| Crystal | Space group | Case | Functional | Remark | Result |
|---|---|---|---|---|---|
| CO2-III | - | +1.2% uniaxial strain parallel to [100] | r2SCAN-L | - | directionally averaged hole effective mass (harmonic mean) 3.434 mₑ |
| ScGe2SbTe5 | P3m1 | pressure: 1 GPa | rev-vdW-DF2 | - | directionally averaged hole effective mass (harmonic mean) 0.095 mₑ |
| Li7TaO6 | R3 | +1.5% shear deformation between [11-20] and [1-100] | r²SCAN | - | directionally averaged hole effective mass (harmonic mean) 1.210 mₑ; E_strained − E_unstrained 0.389 meV/atom; shear stress 0.943 GPa |
| HfTiMo2O10 | P-1 | +1.6% uniaxial strain parallel to [001] | r²SCAN | - | directionally averaged hole effective mass (harmonic mean) 0.677 mₑ; E_strained − E_unstrained 2.952 meV/atom; stress along the uniaxial loading direction (positive for tension) 3.910 GPa |
| Cs2NaCoC6N6 | Fm-3m | - | GGA-PBEsol | doubtful | directionally averaged hole effective mass (harmonic mean) 4.388 mₑ |
| LuGa2Al4P7 | Imm2 | - | r²SCAN | - | directionally averaged hole effective mass (harmonic mean) 0.527 mₑ |
| CuBiSeTe | R-3m | - | LDA | doubtful: the gap is so narrow that the bands may be inverted | directionally averaged hole effective mass (harmonic mean) 0.225 mₑ |
| Ga2S2Te | I41md | -0.5% uniaxial strain parallel to [100] | HSE06 | doubtful | directionally averaged hole effective mass (harmonic mean) 1.663 mₑ |
| MgB4 | Pnma | - | SCAN+rVV10 | - | directionally averaged hole effective mass (harmonic mean) 0.262 mₑ |
| LaInHgTe3 | Cmcm | - | r²SCAN | - | directionally averaged hole effective mass (harmonic mean) 0.328 mₑ |
| Na3BiAs6Se12 | P-3 | - | MS1 | - | directionally averaged hole effective mass (harmonic mean) 0.906 mₑ |
| HfS2O6 | P-3m1 | - | optB88-vdW | - | directionally averaged hole effective mass (harmonic mean) 1.562 mₑ |
| C4H12Si | Pnma | pressure: 4 GPa | r2SCAN+D3(BJ) | - | directionally averaged hole effective mass (harmonic mean) 1.434 mₑ |
| K2NiF4-type Ca2GeO4 | - | (001)-plane biaxial strain: -0.75% | TASK | - | directionally averaged hole effective mass (harmonic mean) 1.360 mₑ |
| Fe4Sb4Se3S | P1 | at 5 GPa | GGA-PBEsol | doubtful | directionally averaged hole effective mass (harmonic mean) 0.783 mₑ |
| Ga2Al3BAs6 | Cm | - | r²SCAN | - | directionally averaged hole effective mass (harmonic mean) 0.197 mₑ |
| GaBN2 | P-4m2 | -1% uniaxial strain along [110] | r²SCAN | doubtful: the result may have an error that comes from the set-up or the analysis | directionally averaged hole effective mass (harmonic mean) 0.581 mₑ |
| Sn3Br4I2 | P-3m1 | (0001)-plane biaxial strain: +1% | r2SCAN+rVV10 | doubtful | directionally averaged hole effective mass (harmonic mean) 1.076 mₑ |
| BaYAlO4 | I4mm | - | LDA+U+SOC | - | directionally averaged hole effective mass (harmonic mean) 1.260 mₑ |
| Tl2SnCl6 | Fm-3m | - | WC | doubtful | directionally averaged hole effective mass (harmonic mean) 1.447 mₑ |
| NiPt3O8 | P-3m1 | - | TASK | - | directionally averaged hole effective mass (harmonic mean) 2.337 mₑ |
| C18H4Cl4As4S4 | P-1 | - | r2SCAN+D3(BJ) | doubtful | directionally averaged hole effective mass (harmonic mean) 2.479 mₑ |
| La4Cu4O4SSe3 | P4mm | -0.8% uniaxial strain parallel to [110] | GGA-PBEsol | - | directionally averaged hole effective mass (harmonic mean) 0.581 mₑ; E_strained − E_unstrained 0.522 meV/atom; stress along the uniaxial loading direction (positive for tension) -1.136 GPa |
| γ-Li3PO4 | - | - | GGA-PBEsol | doubtful | directionally averaged hole effective mass (harmonic mean) 3.994 mₑ |
| Mg3SnSi2O8 | C2/m | +1% biaxial strain in the (100) plane | GGA-PBEsol | - | directionally averaged hole effective mass (harmonic mean) 2.355 mₑ; E_strained − E_unstrained 1.345 meV/atom; average in-plane stress (σ_xx + σ_yy)/2 (tensile > 0) 1.889 GPa |
| MgIn2GeN4 | I-42m | - | GGA-PBEsol | - | directionally averaged hole effective mass (harmonic mean) 0.271 mₑ; arithmetic mean of the Voigt and Reuss shear moduli 65.56 GPa; modulus of elasticity (Hill average) 170.8 GPa; elastic constant C11 203.5 GPa; elastic constant C12 110.8 GPa |
| Rb2CaBr2I2 | I4/mmm | - | GGA-PBEsol | doubtful | directionally averaged hole effective mass (harmonic mean) 1.571 mₑ |
| C4H4O2 | P21 | - | r2SCAN+D3(BJ) | doubtful | directionally averaged hole effective mass (harmonic mean) 2.991 mₑ |
| C16H8S3 | P212121 | - | LDA | - | directionally averaged hole effective mass (harmonic mean) 3.529 mₑ |
| HgCN2 | P21/c | - | rev-vdW-DF2 | - | directionally averaged hole effective mass (harmonic mean) 1.048 mₑ |
| PtN2 | Pa-3 | -0.8% biaxial strain in the (001) plane | GGA-PBEsol | doubtful | directionally averaged hole effective mass (harmonic mean) 0.274 mₑ |
| LaInGeN2O2 | P3m1 | - | r²SCAN | - | directionally averaged hole effective mass (harmonic mean) 1.470 mₑ |